crystal & symmetry & system & method & remark & result \\
\hline
alpha-cristobalite SiO2 (101) surface carrying 4.9 × 10¹⁴ single silanols/cm² & - & band of the torsion of CH3 bonded to C (mixed with the skeletal bend at N bonded to two C and Hf; 2 modes per cell) at the reacting site after the step O-H* + Hf(NEt2)4 → O-Hf(NEt2)3* + HNEt2, 1.6 nm² surface cell & GGA-PBEsol & not checked against measurements; the product may have lower forms; less sure, as it couples to atoms that were held & IR intensity per cell from the dynamic dipole normal to the surface 0.3 km/mol \\
wurtzite AlN & - & zinc-vacancy pair (Zn_Al–V_N), spin magnetic moments of 1 and 0 μB in charge states -1 and -2, respectively & r²SCAN & a lower electronic state was found; one charge would lose its carrier to a band; such energies were too low in their lab check & E_abs for electron photoemission to the conduction band from q = -2 (vertical) 0.78 eV; vertical luminescence energy for valence-band hole capture, initial defect charge -2 4.13 eV \\
amorphous In-Zn oxide (In:Zn = 1:5) & - & O atom (bonded to 4 Zn; 3.54 Å from the defect) at an O vacancy holding one H (charge +1; as H on metal; the missing O was bonded to 4 Zn; nearest metals Zn at 1.9 Å, Zn at 1.9 Å, Zn at 2.1 Å, Zn at 2.6 Å and Zn at 3.2 Å) & LAK on r2SCAN geometries & such values missed their lab check; a learned potential made the glass & C_Q (e²qQ/h) of ¹⁷O -3.17 MHz \\
Cr_Mo with adjacent adsorbed H in monolayer 2H-MoTe2 without substrate & - & - & rev-vdW-DF2 & the same atoms are lower as another defect; its spin or shape changed in this method; such values missed their lab check & donor level (+1/0) above E_v 0.33 eV; donor ionization energy (+1/0) 0.78 eV; (+1/0) charge transition level relative to the vacuum level -4.75 eV; acceptor ionization energy (0/-1) 1.01 eV; acceptor level (0/-1) below E_c 0.10 eV; (0/-1) charge transition level relative to the vacuum level -4.07 eV \\
quartz-type GeO₂ & - & Gd dopant on a Ge site & DD-RSH-CAM & - & shortest Gd–O separation, defect charge -1 2.12 Å; distance of the Gd atom from the lattice site, charge -1 0.25 Å \\
clean Sc2O3(111), bixbyite (D5_3) structure & - & reaction Sc(OCH3)3* + 3 H* (on O) → Sc vacancy holding 3 H + Sc(OCH3)3(g) at a top Sc atom (originally bonded to 5 O), 1.67 nm² supercell & ωB97M-V//r2SCAN+rVV10 & not checked against measurements & E_des of the etch product 6.30 eV \\
S migration along the hcp Ru (20-21)[1-210] symmetric tilt GB & - & - & r²SCAN & this method missed its lab check & Q ∥ [1-210] (incl. any defect formation) 2.19 eV; Q ∥ [10-1-4] (incl. any defect formation) 4.12 eV; change in diffusion activation energy from bulk to boundary (direction of lowest activation energy) -0.80 eV; activation energy in the easiest direction minus the bulk value, plus the segregation energy -2.39 eV \\
In2O3 (amorphous) & - & O atom (bonded to 4 In; to 3 In without the defect; 2.40 Å from the defect) at an O vacancy (charge +2; the missing O was bonded to 3 In; nearest metals In at 2.0 Å, In at 2.1 Å, In at 2.2 Å, In at 3.4 Å and In at 3.6 Å) & HSE06 on r2SCAN geometries & such values missed their lab check; a learned potential made the glass & C_Q (e²qQ/h) of ¹⁷O 4.75 MHz \\
C & Fd-3m, No. 227 & substitutional indium dopant (In_C), charge +1, spin 1, about C3v symmetry, nucleus: C with 3 C at 1.48 to 1.50 Å and 1 In at 1.93 Å, with the most spin, mean of 3 alike & r2SCAN on HSE06 geometries & in a test radical the isotropic part was over 25% off the all-electron value & ¹³C Fermi contact term a 29.1 MHz; dipolar part of the ¹³C hyperfine interaction, (A∥ − A_iso)/2 19.9 MHz \\
atomic N adsorbed on hydroxylated α-Al2O3(0001), with 5.1 terminal OH and 5.1 bridging OH per nm² & - & at an adsorbate coverage of 0.73 per square nanometre & r2SCAN+rVV10 & not checked against measurements; at best metastable, as a reacted form is lower in r2SCAN+rVV10 & adsorption energy (negative if bound) -0.13 eV; energy of adsorption from half an isolated N2 molecule 4.67 eV \\
Al3Sc & Pm-3m, No. 221 & Pd randomly substituted for Al, concentration 4% on the aluminum sublattice, 2.9 per 100 sites overall & r2SCAN on PBEsol geometries & - & density of states at the Fermi level 0.30 states/(eV atom) \\
O vacancy in the near-interface region of amorphous Al2O3 on a single MoS2 layer & - & 2.1 Å into the amorphous Al2O3 from interface 1, total charge 0, reaction: the O vacancy + H2 → 2 H on its cations & r2SCAN+rVV10 & one path at one site in one model; may include a change elsewhere in the stack; only H's modes are counted; not checked against measurements & ΔE_ZPE‡ (forward, H) -0.074 eV; ΔZPE of the forward barrier for D -0.052 eV; ZPVE correction to the reverse reaction barrier with H -0.071 eV; change in reverse barrier height due to zero-point energy, D case -0.051 eV; ZPE correction to the reaction energy (H) -0.002 eV; zero-point energy correction to the reaction energy, with deuterium -0.001 eV \\
RuCp2 adsorbed on bare Co(0001) & - & non-dissociative adsorption, θ = 1.19 nm⁻² & r2SCAN+rVV10 & partly dissociated, with a bond stretched by over 18%; at best metastable, as a reacted form is lower in r2SCAN+rVV10 & closest bonding distance of adsorbate Ru to surface Co 2.38 Å; closest bonding distance of adsorbate C to surface Co 2.03 Å; largest Ru-C bond length change, adsorbed minus free molecule 2.391 Å; maximum change in C–C bond length upon adsorption 0.101 Å; largest C-H bond length change, adsorbed minus free molecule 0.017 Å \\
As on Si's site near the interface of SiO2 on Si(001) (model 3) & - & 1.6 Å into the amorphous SiO2 from interface 2, at a site bonded to 4 O, Fermi level at the VBM of Si, against grey As and Si & HSE & one site in one model; not converged with the cell's size; not checked against measurements & ΔE_f, charge state +1 5.23 eV \\
bare, unpassivated (110) In0.5Ga0.5As & - & surface Ga atom (bonded to 3 As, and to N of the adsorbate; 0.5 Å below the adsorbate-free surface's top heavy atom) beside intact adsorbed pyridine, surface concentration Γ = 0.69 nm⁻² & HSE06 ΔSCF on r2SCAN+rVV10 geometries & its lab check passed, but had no case like this; the alloy is an ordered stand-in & ΔBE(Ga 2p3/2) vs. the substrate peak 0.06 eV \\
interstitial H near the interface of Si3N4 on Si(111) & - & 2.4 Å into the Si from interface 2, bonded to 1 Si at charge +1, bonded to 1 Si at charge -1 & TASK & one site in one model; one charge is only metastable; the same calculation in HSE06 missed its lab check & +1/0 CTL with respect to the VBM of Si 1.42 eV; +1/-1 CTL with respect to the VBM of Si 1.16 eV \\
polar orthorhombic ZrO2 (space group Pca2_1) with 3.12% of the cations replaced by Ge and 3.12% by Ce & - & fully relaxed, single Zr30GeCeO64 SQS & GGA-PBEsol & not checked against measurements & Hill-averaged bulk modulus 200 GPa; VRH shear modulus 96 GPa \\
2H-WSe2 (P63/mmc) containing 2.0×10²¹ cm⁻³ substitutional S_Se defects (6.25% of Se sites) & - & bulk layered host at its undoped r2SCAN+rVV10 lattice constants, regularly spaced neutral dopants, without spin-orbit effects & LAK on r2SCAN+rVV10 geometries & not checked against measurements & folding-corrected conduction band slope dE/dk relative to the undoped band's, at the energy one electron per dopant would fill up to 0.97; conduction-band unfolding weight at the nominal Fermi energy for one electron per impurity 96 %; S-derived fraction of the conduction band (CB) at the nominal Fermi level for one electron per impurity 1.8 %; host CB weight on the substitution site before doping (at E_F for one electron per dopant) 2.3 % \\
amorphous mixed oxide of indium, gallium and zinc in the atomic proportions 2:3:1 & - & Zn atom (bonded to 4 O; 2.63 Å from the defect) at interstitial H (charge +1; as a hydroxyl; nearest metals Ga at 2.6 Å, Zn at 2.6 Å, In at 2.7 Å, In at 2.7 Å and In at 2.7 Å) & LAK on r2SCAN geometries & such values missed their lab check; a learned potential made the glass; the structure isn't a minimum in HSE06; includes a lasting rearrangement of the glass; the sign means little, as η is near 1 & C_Q(⁶⁷Zn) -34.2 MHz \\
the aqueous cleavage of the Si-N bond of Si(OH)3-N(SiH3)2 (a cluster model of silicon nitride) by two HF & - & 3 further explicit waters, etchant at 1 mol/L, its parts already together, associative path & ωB97M-V/SMD//B3LYP-D4 & this method missed its lab check & electronic energy of the product complex relative to the isolated reactants -103.0 kJ mol⁻¹ \\
the aqueous reaction H2O + In(NH2)2(NH3)(NHIn(NH2)2(NH3)) → In(OH)(NH2)2(NH3) + In(NH2)3(NH3) & - & undissociated molecules at 1 mol/L in pure water, no explicit solvent & PBE0-D3(BJ)/SMD//B3LYP-D4 & checked against only a few measurements & ΔG_rxn at 25 °C -16.5 kJ mol⁻¹ \\
the reaction HfBr4* + SiI3* → HfBr3* + SiBrI3* on Si-terminated HfSi(210) (axes b < c < a) & - & - & harmonic transition-state theory on RPBE//rev-vdW-DF2 & an adsorbate has partly split; close to its periodic image, so may depend on the cell's size; only an estimate, as no saddle converged; a reactant or product has no intact minimum & log10 of the site-normalized forward rate constant in s⁻¹ at unit coverages, 200 °C 2.4; log10 of the site-normalized forward rate constant in s⁻¹ at unit coverages, 300 °C 4.2; log10 of the site-normalized forward rate constant in s⁻¹ at unit coverages, 400 °C 5.5 \\
reaction 1/2 [ScCl3]2(g) + SiCl4(g) + 7/2 H2(g) → ScSi(s) + 7 HCl(g) & - & - & ωB97M(2) with measured sublimation enthalpies and rev-vdW-DF2's formation energy of the solid & the same calculation in ωB97M-V missed its lab check & reaction enthalpy at 298 K 6.40 eV \\
hexagonal La2O3 & P-3m1 & Co on La's site, charge 0, spin 2, about Cs symmetry, nucleus: La with 7 O at 2.33 to 2.76 Å, 3.34 Å from the atom with the most spin, mean of 2 alike & HSE & hardly checked against measurements for such a metal; the isotropic part lacks core polarization & isotropic hyperfine constant a_iso of ¹³⁹La 6.39 MHz; lanthanum-139 axial hyperfine parameter b (with A∥ = a + 2b) 0.94 MHz \\